Computed values

With HSE06 on r2SCAN geometries, we obtain for an In atom (bonded to 6 O; 3.76 Å from the defect) at interstitial H (charge +1; as a hydroxyl; nearest metals Ga at 2.4 Å, Zn at 2.4 Å, Zn at 2.5 Å, Zn at 2.8 Å and Ga at 2.9 Å) in amorphous InGaZnO4 (remark: such values missed their lab check, which had only other elements; a learned potential made the glass) a C_Q(¹¹⁵In) of 144 MHz.